Formula & System & Functional & Remark & Result \\
\hline
GeSe glass & reaction Ge-Se + HF → Ge-F + H-Se of one molecule with one Ge-Se bond, at one 2.37 Å bond picked as typical, with the attacked Ge bonded to 2 Se and 2 Ge, and the leaving Se to 2 Ge at an angle of 107° to the bond, in the product & r²SCAN+rVV10 & a learned potential made the glass & distance from the attacked Ge to the leaving Se 3.47 Å; distance from the attacked Ge to the molecule's F 1.81 Å; distance from the molecule's F to the transferred H 4.11 Å; distance from the leaving Se to the transferred H 1.48 Å \\
GeSe$_2$ glass & reaction Ge-Se + HBr → Ge-Br + H-Se of one molecule with one Ge-Se bond, reacted state of a reactive Ge–Se bond of 2.44 Å, one chosen for a low product, attacked Ge bound to 2 Se, leaving Se bound to 2 Ge, angle 94° to the bond & r²SCAN+rVV10 & a learned potential made the glass & distance from the attacked Ge to the leaving Se 2.95 Å; distance from the attacked Ge to the molecule's Br 2.43 Å; distance from the molecule's Br to the transferred H 2.92 Å; distance from the leaving Se to the transferred H 1.48 Å \\